Computed values

crystal, symmetry, functional, result
hexagonal BiNa3, P6_3/mmc, r2SCAN+rVV10, Bader volume averaged over Na sites 12.4 Å^3; Bader volume averaged over Bi sites 83.9 Å^3
trigonal AgCl8Co2Rb3, P-3m1, r2SCAN+U+rVV10, me* (∥ ab) 8.2 m0; electron effective mass along c 13 m0
orthorhombic NiRh5Ti2, Pbam, r2SCAN meta-GGA, Fermi-level DOS projected onto Ti 3d orbitals (per eV per Ti atom) 0.54; Fermi-level DOS projected onto Ni 3d orbitals (per eV per Ni atom) 0.70; Fermi-level DOS projected onto Rh 4d orbitals (per eV per Rh atom) 0.57
cubic Cu4HfIn, F-43m, r2SCAN meta-GGA, C11 176 GPa; C12 130 GPa; C44 74.7 GPa